Simulation summary

## Re diffusion in bulk Ir
r2SCAN results
remark: this method missed its lab check; not relaxed in its magnetic state
energy of the Re_Ir–v_Ir pair above the most favourable Re configuration there: 1.61 eV